Compound; Space group; Theory; Result
Na2AgTlBr6; R3; GGA-PBEsol; "c44 7.34 GPa; highest Gamma-point phonon wavenumber of the calculated cell 153.5 cm^-1; Poisson's ratio from the Hill-averaged bulk and shear moduli 0.381; longitudinal sound speed in the polycrystalline material 2.698 km/s; speed of sound (shear waves, polycrystal) 1.185 km/s; Debye temperature from elastic constants 129.7 K"
GeSi4C5; I-4; PET-OMAD-S (machine-learned potential); "c44 212.9 GPa; Poisson's ratio from the Hill-averaged bulk and shear moduli 0.183; theoretical Vickers hardness (H_v, empirical model) 25.02 GPa; longitudinal sound speed in the polycrystalline material 10.56 km/s; speed of sound (shear waves, polycrystal) 6.581 km/s; Debye temperature from elastic constants 981.8 K"